First-principles data

| formula | space group | system | method | remark | result | experiment |
|---|---|---|---|---|---|---|
| Bi$_{3}$SbTe$_{6}$ | Pm | atomically thin sheet, layer count 1 | PBE+D3(BJ) | - | formation energy from the elements -0.11 eV per atom | - |
| Rh (metallic rhodium) | - | (111)-oriented film, ~11 Å thick, outermost Rh replaced by Ir | PBE | - | mean density of states in a window of roughly ±0.2 eV centred on E$_{F}$ 1.355 states/eV per atom | - |
| MgCdSe$_{2}$ (11$\bar{2}$0) surface | R3m | 6.4 Å thin film | PBEsol | - | ⟨d$_{NN}$⟩ 2.545 Å; extent of the slab's atomic coordinates along the surface normal 4.653 Å; shortest interatomic distance 2.510 Å | - |
| WNb$_{3}$ | Pmmm | point defect Ta$_\text{Nb}$ (site 1 of 3), biaxially strained by -0.8% in the (100) plane ({110} in cubic notation), 8.33% replaced by tantalum | PBEsol | - | unit-cell parameter a 3.211 Å; unit-cell edge length b 4.538 Å; lattice parameter c 4.626 Å; ⟨d⟩ from the doped site to its 8 NNs 2.802 Å; relative change in volume per atom -0.004 % | - |
| YSc3Cu4 | Im-3m | - | LDA | - | formation energy from the elements -0.22 eV per atom | - |
| SiO2 | C2221 | (110) surface, 13.0 Å film | rev-vdW-DF2 | - | CBM depth below vacuum 4.80 eV | SiO2 (amorphous): electron affinity 0.9 eV (298 K) |
| Ir$_{4}$ZnAlB$_{4}$ | C2/m | - | PBE | - | mean density of states in a window of roughly ±0.2 eV centred on E$_{F}$ 0.212 states/eV per atom | - |
| Fe$_{3}$Co$_{10}$Ni | P3m1 | - | PBEsol | - | formation energy from the elements 0.04 eV per atom | - |
| Li$_{4}$RhH$_{4}$ | I4/m | point defect Pd$_\text{Rh}$, 1/4 substitution | PET-OMat-S (machine-learned potential) | - | ΔE$_{sub}$ 0.43 eV | - |
| AlGaO3 | R-3 | - | PBEsol | - | compression modulus 230 GPa | - |
| Sb$_{2}$STe$_{2}$ | R3m | - | SevenNet-l3i5+D3(BJ) (machine-learned potential) | - | formation energy from the elements -0.19 eV per atom | - |
| GaAl$_{5}$PAs$_{5}$ | Pm | - | PBE | - | unit-cell parameter a 6.975 Å; unit-cell edge length b 4.029 Å; lattice parameter c 9.863 Å; density 3.655 g cm⁻³; ⟨d$_{NN}$⟩ 2.450 Å; β (conventional cell) 90.02 deg | - |
| VNiSi (1 1 0) surface | F$\bar{4}$3m | 7.7 Å thin film | PBE | doubtful: it includes the strain energy of another functional's geometry | E$_{surf}$ 2.05 J/m² | - |
| zinc blende SiGe | F$\bar{4}$3m | point defect Ga$_\text{Si}$, dopant: Ga, 12.5% | PBEsol | - | theoretical widest DOS gap near the Fermi level E$_{F}$ 0.267 eV; theoretical electronic gap between occupied and empty levels 0.000 eV | Si0.5Ge0.5 (alloy, amorphous): optical gap 1.45 eV (film, hydrogenated a-Si,Ge:H, about 50 at.% Ge, glow discharge, Tauc plot) |
| TiAl | Pmmm | - | PBEsol | - | unit-cell parameter a 3.037 Å; unit-cell edge length b 3.770 Å; lattice parameter c 8.533 Å | - |
| Ti3VO8 | Pm | Cl substituting for O (site 3 of 8), 1 in 16 | PBE+U | - | M$_{tot}$ per cell 3 μB; maximum atom-resolved spin moment 1.798 μB | - |
| Ge$_{5}$Si (11$\bar{2}$0) surface | P3m1 | H-capped slab of thickness 6.1 Å | HSE06 | - | theoretical E$_{g}$ 1.97 eV | - |
| SrCdGeTe$_{4}$ (1 0 0) surface | P$\bar{4}$2m | 4.2 Å thin film | PET-OMat-S+D3(BJ) (machine-learned potential) | - | E$_{surf}$ 0.33 J/m² | - |
| WMo$_{3}$S$_{8}$ | Pmm2 | point defect Fe$_\text{Mo}$ (site 3 of 3), 1/6 substitution | MACE-MPA-0+D3(BJ) (machine-learned potential) | - | ΔE$_{sub}$ 2.30 eV | - |
| rutile stannic oxide (1 0 0) surface | - | 9.5 Å thin film | PBEsol | - | ⟨d$_{NN}$⟩ 2.033 Å; extent of the slab's atomic coordinates along the surface normal 9.277 Å; shortest interatomic distance 2.005 Å | - |
| Mg$_{2}$Ag | I4/mmm | - | SevenNet-0 (machine-learned potential) | - | V/N 19.8 Å3/atom | - |
| SnCuO2 | P4mm | Al substituting for Cu, 1 in 8 | PBE+D3(BJ) | - | ΔE$_{sub}$ -4.38 eV | - |
| Sn$_{3}$ZnO$_{4}$ | Pmm2 | atomically thin sheet, 3-layer | HSE06@PBE | - | theoretical direct gap E$_{g}$,dir 1.967 eV | - |
| Ta$_{3}$WSi$_{2}$ | C2 | point defect As$_\text{Si}$ (next to 2 Si and 8 Ta), dopant: As, 25% | RPBE | doubtful: the average over energy may be far from the value at the Fermi level itself, and can even change the other way | mean density of states in a window of roughly ±0.4 eV centred on E$_{F}$ 0.637 states/eV per atom | - |
| L10 NiFe (1 1 0) surface | P4/mmm | 5.2 Å thin film | r2SCAN | doubtful: it includes the strain energy of another functional's geometry | E$_{surf}$ 2.55 J/m² | - |
| tetragonal AIS (1 1 0) surface | - | 8.4 Å thin film | LDA | - | CBM depth below vacuum 4.75 eV | - |
| IrCu$_{2}$Al$_{3}$ | Cmmm | - | PET-OMat-S (machine-learned potential) | - | formation energy from the elements -0.46 eV per atom | - |
| K$_{2}$NaLiTa$_{4}$O$_{12}$ | Amm2 | - | PBEsol | - | average nearest-neighbor distance around Na (CN = 4) 2.607 Å | - |
| GaAl$_{2}$N$_{3}$ | P3m1 | point defect Sn$_\text{Al}$ (site 2 of 2), 1/8 substitution | HSE06 | doubtful | M$_{tot}$ per cell 0.250 μB; maximum atom-resolved spin moment 0.034 μB | - |
| Pb3S2Se | P-3m1 | (11-20) surface, 6.3 Å film | LAK | - | work function Φ 4.30 eV | - |
| TaTe$_{4}$ (tantalum tetratelluride) | P4/mcc | (1 0 0) facet, 13.3 Å thin film | PET-MAD-S 1.6 (machine-learned potential) | - | E$_{surf}$ 0.05 J/m² | - |
| C11b molybdenum disilicide (0 0 1) surface | - | 7.9 Å thin film | PBE | - | E$_{surf}$ 2.28 J/m² | - |